Calculated properties

PBE predicts that DyCo12Ga (Fm-3c) has a cell volume per atom of 12.6 Å3/atom.